Calculated properties

At the PBE0-D3(BJ)//ωB97X-D3(BJ) level, the gas-phase ion-pair formation e⁻ + Nb(NEt2) → Nb⁻ + NEt2⁺ (rearranged) + e⁻ (remark: not checked against measurements; an atom's spin-orbit lowering may be too small) shows a thermochemical threshold at 0 K of 8.00 eV.
According to r2SCAN-D4//ωB97X-D3(BJ), the gas-phase dissociative ionization e⁻ + Co(CO)(NO)(PH3) → Co(CO)(NO) + PH3⁺ + 2 e⁻ (remark: not checked against measurements) has a thermochemical threshold at 0 K of 11.11 eV.